Crystal & Symmetry & Functional & Remark & Result \\
\hline
K2PaF7 & C2/c & DFT (r2SCAN) & - & r.m.s. amplitude of vibration of fluorine parallel to the a axis at 298 K 0.136 Å; root-mean-square displacement of fluorine atoms along b at 298 K 0.139 Å; root-mean-square displacement of fluorine along the c axis at 298 K 0.151 Å \\
monoclinic LaY$_{2}$In$_{3}$Te$_{6}$ & C2/m, No. 12 & r²SCAN+SOC & The undoped crystal's own electrons and holes change the coefficient by 10 μV/K or more up to 10¹⁸ per cm³ at 300 K, up to 10¹⁹ at 600 K and up to 10¹⁹ at 900 K, and the second set's often at heavier doping and lower temperature too. Those values hang on the gap, and on giving electrons and holes the same relaxation time. r2SCAN usually makes a gap too narrow. HSE06 gives these bands a gap of 0.28 eV & intrinsic S at T = 300 K (DOS scattering model) 289 uV/K; intrinsic S at T = 600 K (DOS scattering model) 162 uV/K; intrinsic S at T = 900 K (DOS scattering model) 123 uV/K \\